With r²SCAN, we obtain for monoclinic Sr₄GaNbO₈ (P2₁/c) a Ga 4s orbital occupancy per atom of 0.5, a centre of gravity of the occupied Ga 4s states with respect to the top of the valence band of -4.64 eV, a Ga 4p orbital occupancy per atom of 0.9, a centre of gravity of the occupied Ga 4p states with respect to the top of the valence band of -2.35 eV, a Nb 4d orbital occupancy per atom of 2.6 and a centre of gravity of the occupied Nb 4d states with respect to the top of the valence band of -3.33 eV.